Simulation summary

Task: estimate the RPBE on rescaled PBEsol geometries result for the Ag solute atom at the (111) surface of Cu (Fm-3m) (unreconstructed stepped (332) slab, type-B close-packed step edge with a triangular microfacet, terraces 11.7 Å across, 7.6 Å of step per Ag atom) (remark: not checked against measurements).
Answer: step binding energy (most stable step site vs. most stable terrace site, positive if the step is favored) 0.18 eV, change in step energy per unit length on moving Ag from the terrace to the step -23 meV/Å, log₁₀ of the step/terrace Boltzmann population ratio per site at 25 °C (lowest-energy site of each, dilute limit) 3.0, log₁₀ of the step/terrace Boltzmann population ratio per site at 200 °C (lowest-energy site of each, dilute limit) 1.9 and log₁₀ of the step/terrace Boltzmann population ratio per site at 400 °C (lowest-energy site of each, dilute limit) 1.3